substitutional F at the O site in amorphous InGaZnO₄ quenched at 270 K/ps, site: O, original bond lengths: O–Zn 1.87 and 1.98 Å, O–In 2.08 and 2.22 Å
functional: HSE06
remark: a learned potential made the glass; not checked against measurements; one site in one model
Fermi level, counted upwards from the conduction band minimum, at which the ion takes two electrons and parts into a neutral O vacancy and a distant ion (charge +1): 0.68 eV

IrAl [Pm-3m], free-standing wire, 2 nm across and running along [111],, 122 atoms per unit cell, composition Al₆₁Ir₆₁
functional: PBEsol on rescaled r2SCAN geometries
remark: not checked against measurements
excess energy with respect to bulk at 0 K: 0.394 eV per atom
excess energy per unit nominal surface area at 0 K: 2.36 J m-2

adsorbate-free β-Ga₂O₃(010), surface O atom (bonded to Ga, and to Mo of the adsorbate; 1.0 Å above the adsorbate-free surface's top heavy atom) beside reacted MoF6 (split into F4Mo (on Ga and O) and 2 × F (on Ga)), at a coverage of 0.73/nm²
functional: HSE06 ΔSCF on r2SCAN+rVV10 geometries
remark: its lab check passed, but had no case like this; the surface is metastable, as it has a lower form; other products may be lower; less sure, as electrons probably drifted into a level that the hole pulls down
O 1s core ionization energy (relative to the vacuum level of the surface with no adsorbate, calibrated using one experimental peak): 538.42 eV
O 1s BE shift from the substrate signal: 2.13 eV

reaction Ni(CH2CHCH)(Cp)* → Ni(Cp)* + CH2CHCH* on Ni/Si-terminated NiSi(010) (axes b < a < c)
functional: r2SCAN+rVV10//rev-vdW-DF2
remark: this method puts whole depositions too far uphill; an adsorbate's ring lies on the surface, and has nearly left its metal
energy change of the surface reaction, each species adsorbed on its own: -0.94 eV

hydroxylated monoclinic HfO2(001), with 7.6 bridging OH per nm², then modified (OH replaced by F: 0.9 per nm²), recoil ejection of Hf from the surface, kick along the outward normal to the Hf atom, which has 5 Hf-O and 1 Hf-F bonds to the surface and lies 1.75 Å below the highest atom, 1.06 nm² cell at 0 K, one trajectory after a recoil of 17.22 eV, the departing fragment being the kicked atoms with any ligands that hung on them, less any that have broken away
functional: r2SCAN molecular dynamics
remark: may be off, as the trajectory didn't conserve energy well
magnetization inside the outgoing fragment's atomic spheres at 13.3 fs: 0.00 Bohr magnetons
magnetization inside the outgoing fragment's atomic spheres at 25.3 fs: 0.00 Bohr magnetons
magnetization inside the outgoing fragment's atomic spheres at 40.3 fs: 0.00 Bohr magnetons
magnetization inside the outgoing fragment's atomic spheres at 58.3 fs: 0.00 Bohr magnetons
magnetization inside the outgoing fragment's atomic spheres at 77.8 fs: 0.00 Bohr magnetons
magnetization inside the outgoing fragment's atomic spheres at 103.3 fs: 0.00 Bohr magnetons

DMAS precursor on a clean GaP(110) surface, molecular adsorption, coverage 0.80 nm⁻²
functional: r2SCAN+rVV10
surface distortion energy: 0.35 eV
adsorbate contribution to the deformation energy: 0.29 eV
interaction energy of the deformed adsorbate and surface: -1.66 eV
non-local van der Waals contribution to the adsorption energy: -0.38 eV

InAlP2 [P-4m2], Pd on Al's site
functional: r2SCAN with HSE06 band edges
most positive stable charge state: 1 e
q_min (lowest stable charge state): -2 e

Ni2Si [Pnma], randomly placed Si vacancies, 12.0 per 100 lattice sites, or 36% of the Si sites, begun with parallel moments
functional: r2SCAN on PBEsol geometries
remark: the lattice partly rebuilt itself on relaxing; not fully relaxed; this functional tends to overestimate metals' moments
DOS at EF: 0.65 states/(eV atom)